Formula; Case; Functional; Remark; Reverse activation barrier from the separately adsorbed products [eV]; Apparent activation barrier, referenced to the gas-phase reactant [eV]
dissociation of adsorbed H2 into 2 H adatoms on Mo(110) at a Cp coverage of 2.3 nm⁻²; 1.75 nm² surface supercell; r2SCAN+rVV10//rev-vdW-DF2; the same calculation in rev-vdW-DF2 missed its lab check on clean surfaces' barriers; 1.16; -0.52